Computed values

formula; system; theory; remark; core-level Ru 3d5/2 binding-energy shift (relative to the substrate's own line) [eV]; initial-state part of the Ru 3d5/2 shift (relative to the substrate's own line) [eV]; final-state (screening) part of the Ru 3d5/2 shift (relative to the substrate's own line) [eV]
bare RuAl(110); "surface Ru atom (bonded to 6 Al and 4 Ru, and to Ti of the adsorbate; 0.2 Å below the adsorbate-free surface's top heavy atom) beside intact adsorbed TiCl4, coverage 1.00 per nm²"; r²SCAN ΔSCF on r²SCAN+rVV10 geometries; "its lab check passed, but had no case like this; partly dissociated, with a bond stretched by over 18%; at best metastable, as a reacted form is lower"; 0.45; 0.16; 0.29